First-principles data

Crystal, Symmetry, System, experiment, Functional, Remark, Result
3C-SiC, F-43m, "(110) surface, 10.8 Å film, hydrogen-capped", "bulk SiC (cubic, F-43m): band gap 2.39 eV (300 K)", HSE06@PBE, -, calculated E_gap 2.75 eV
SnGeSeTe, "R3m, No. 160", "(11-20) face, 8.4 Å film", -, r2SCAN+rVV10, -, E_vac − E_CBM 4.05 eV
AlPb2NbO6, "Pmm2, No. 25", "point defect N_O (site 4 of 5), 8.33% N", -, DFT (PBE), -, lattice parameter a 3.983 angstrom; cell parameter along the b axis 7.856 angstrom; c lattice constant 4.061 angstrom; avg. dopant–NN distance (2 neighbors) 2.013 angstrom; change in cell volume per atom 0.575 %
Sb4Se3Te3, Pm, -, -, PET-OMAD-S+D3(BJ) (machine-learned potential), without LO-TO splitting, ω_max(Γ) 194 cm^-1
CoPd2Ni3, Amm2, "(010) surface, 7.5 Å film", -, DFT (PBE), -, density of states N(E) averaged over approximately E_F ± 0.2 eV 1.504 states/eV per atom; spin polarization around the Fermi energy -81.89 %; highest spin magnetic moment among all atomic sites 2.050 μB
ZrNiSi2, "Pmn21, No. 31", "(010) face, 17.2 Å film", -, PW91, -, vacuum work function 3.32 eV
Fe2CoNi, "Pmmm, No. 47", "(110) face, 8.2 Å film", -, DFT (PBEsol), -, net magnetization 1.95 μB per atom
YNbO4, P21, -, -, MACE-MPA-0 (machine-learned potential), -, bulk modulus K 129 GPa
ScInAl2O6, "P-3m1, No. 164", -, -, DFT (PBEsol), -, volume per atom 10.6 Å³ per atom
VO2(B), C2/m, "(100) surface, 17.2 Å film", VO2 (P21/c): work function 4.81 eV, DFT (PBEsol), -, vacuum work function 4.59 eV
KHg2, "Imma, No. 74", -, -, DFT (PBEsol), -, density of states N(E) averaged over approximately E_F ± 0.4 eV 0.472 states/eV per atom
anatase iridium dioxide, -, "(001) face, 7.2 Å film", -, DFT (PBEsol), -, γ_surf 1.48 J/m²
diamond-cubic germanium, -, "(110) face, 8.0 Å film, hydrogen-capped", -, DFT (PBE), -, ionisation energy 4.51 eV
SiMoN2H4, "Amm2, No. 38", "sheet, 1 layer", -, PET-OMAD-S (machine-learned potential), doubtful: it includes the strain energy of another functional's geometry, formation energy from the elements 0.05 eV atom⁻¹
Ti2CoNiSi2, "Pmn21, No. 31", "(100) face, 7.3 Å film", -, MACE-MPA-0 (machine-learned potential), -, γ_surf 2.54 J/m²
Ge2Sc2Te5, "P-3m1, No. 164", "point defect Zn_Sc, 1 in 8", -, PET-MAD-S 1.6 (machine-learned potential), doubtful: it includes the strain energy of another functional's geometry, substitution energy 2.48 eV
CoCu4, -, "(100) film, about 7 Å thick ({211} on the underlying cubic axes), with Ag for the outermost Cu", -, r2SCAN meta-GGA, -, density of states N(E) averaged over approximately E_F ± 0.2 eV 0.436 states/eV per atom; spin polarization around the Fermi energy -26.24 %; highest spin magnetic moment among all atomic sites 1.934 μB
Bi2Sb2Te5Se, "Cm, No. 8", "sheet, 1 layer", -, HSE06 hybrid DFT, doubtful, E_vac − E_CBM 4.39 eV
CuAl7, C2/m, "neutral Cu-on-Al antisite (site 3 of 4), 32-atom cell, Cu-rich", -, PET-OMat-S (machine-learned potential), -, formation enthalpy -0.24 eV
WReO6, "P4/mmm, No. 123", "rhenium-site vanadium, 1 in 4", -, DFT (PBEsol), doubtful, density of states N(E) averaged over approximately E_F ± 0.4 eV 0.136 states/eV per atom
Al3PAs2, "P3m1, No. 156", "(11-20) face, 6.0 Å film", -, DFT (PBE), -, E_vac − E_CBM 5.06 eV
HfSn2S5Se, "Cm, No. 8", -, -, rev-vdW-DF2, -, calculated E_gap 0.48 eV
chromium(III) bromide, -, sheet, -, r2SCAN meta-GGA, -, ionisation energy 6.85 eV
Ga2TeSe, "P-3m1, No. 164", "sheet, 2 layers", -, HSE06@PBE, -, ionisation energy 5.33 eV
alpha-gallium(III) nitride, -, -, band gap 3.4 eV (hexagonal), HSE06@PBE, -, calculated E_gap 3.21 eV
WRuO4, "Cmmm, No. 65", -, -, PET-MAD-S 1.6 (machine-learned potential), without LO-TO splitting, ω_max(Γ) 718 cm^-1
Pb2STe, C2/m, "(010) surface, 11.0 Å film", -, DFT (PBE), -, calculated E_gap 0.22 eV
ScGaInAlO6, "Cm, No. 8", -, -, r2SCAN meta-GGA, doubtful: it includes the strain energy of another functional's geometry, alloy formation enthalpy from the Cm parent compounds Sc2InAlO6 and Ga2InAlO6 -48.80 meV/atom
CsRbCl2, P4/mmm, -, -, r2SCAN meta-GGA, -, alloy formation enthalpy from the Fm-3m parent compounds CsCl and RbCl 14.34 meV/atom
silicon dioxide, "I41/amd, No. 141", "(100) face, 5.3 Å film", "SiO2 (amorphous): mean surface energy 0.26 J/m² (296 K, total surface energy (enthalpy), heat of solution)", rigid-ion Morse (force field), -, γ_surf 1.64 J/m²
Hg2PbSnS4, "Cmmm, No. 65", -, -, DFT (PBEsol), -, density of states N(E) averaged over approximately E_F ± 0.4 eV 0.245 states/eV per atom; highest zone-center phonon frequency of the computed cell 243.5 cm^-1
In2GaAlO6, "R-3, No. 148", "(11-20) face, 10.5 Å film", -, HSE06@PBE, -, ionisation energy 7.88 eV